Calculated properties

Crystal, Symmetry, Theory, me* along b [m_e], Electron effective mass along a direction 12° from [100] [m_e], me* at 12° from the ab-plane normal [m_e]
Na3PaTi2S6, C2/m, r2SCAN, 3.8, 4.7, 14